Calculated properties

PbCd3O4 (I4mm, tetragonal) was studied in rVV10, where its E_f equals -0.95 eV per atom. Within LDA, Al4NiRhMo2 (R-3m, rhombohedral) is found to have an E_f of -0.30 eV per atom. SnHfCa2O6 (Fm-3m, cubic) was studied in SevenNet-0 (machine-learned potential), where its E_f equals -2.72 eV per atom. Sn3Hf3N8 (R-3m, rhombohedral) was studied in PET-OMat-S (machine-learned potential), where its E_f equals -0.68 eV per atom. AlGaInAs3 (Cm, monoclinic) was studied in LDA, where its E_f equals -0.34 eV per atom. HfMgO3 (R3c, rhombohedral) was studied in PBE, where its E_f equals -3.22 eV per atom. Within PBE, InGa5As3P3 (P3m1) (remark: doubtful: it includes the strain energy of another functional's geometry) is found to have an E_f of -0.30 eV per atom. RuWO4 (P-6m2, hexagonal) was studied in vdW-DF2 (remark: doubtful: it includes the strain energy of another functional's geometry), where its E_f equals -1.39 eV per atom. Within LDA, NiCoRu2Si8 (R3m, rhombohedral) (remark: doubtful: it includes the strain energy of another functional's geometry) is found to have an E_f of -0.44 eV per atom. Within PBE, TaTiO4 (Cmmm, orthorhombic) is found to have an E_f of -2.86 eV per atom. A sheet of HfSSe was studied in PBE, where its E_f equals -1.46 eV per atom. Li6SbBi (P-6m2, hexagonal) was studied in PET-MAD-S 1.6 (machine-learned potential), where its E_f equals -0.69 eV per atom. SnHfO4 (P-4m2, tetragonal) was studied in PBE (remark: doubtful: it includes the strain energy of another functional's geometry), where its E_f equals -2.44 eV per atom. Within LDA, In2AlAs3 (P3m1) is found to have an E_f of -0.27 eV per atom. SnZn3Au3Ge (Pm, monoclinic) was studied in PBEsol, where its E_f equals -0.09 eV per atom. Within PBE, TbNi4B4 (P42/n) is found to have an E_f of -0.41 eV per atom. Within PBE+D3, GaInSe2 (R3m, rhombohedral) is found to have an E_f of -0.54 eV per atom. Within PBEsol, GaBNAs (Pmm2, orthorhombic) is found to have an E_f of -0.12 eV per atom. Ag3Co (P-6m2, hexagonal) was studied in PBE, where its E_f equals 0.26 eV per atom. As measured, BaS (Fm-3m) has a formation enthalpy of -464 kJ/mol, or -2.4 eV/atom (298 K). BaS (P63/mmc) (started as wurtzite) was studied in PBE, where its E_f equals -2.01 eV per atom. HfZrVN3 (P3m1) was studied in AM05 (remark: doubtful: it includes the strain energy of another functional's geometry), where its E_f equals -1.75 eV per atom. Within LDA, GaBNP (P-6m2) (remark: doubtful: it includes the strain energy of another functional's geometry) is found to have an E_f of 1.47 eV per atom. Within PBEsol, NbTaLi2O6 (P4/mmm, tetragonal) is found to have an E_f of -2.55 eV per atom. AuIn4 (I4/mmm) was studied in PET-OMat-S (machine-learned potential) (remark: doubtful: it relaxed to a cell whose proportions differ from the given one's by over 8%), where its E_f equals -0.06 eV per atom.